C3 Ge2 Sn5 (space group I-4m2), external pressure of 3 GPa / PET-OMAD-S (machine-learned potential) / volume per atom: 19.6 Å^3/atom
NaTl2Bi (space group Fm-3m) / LAK / volume per atom: 33.8 Å^3/atom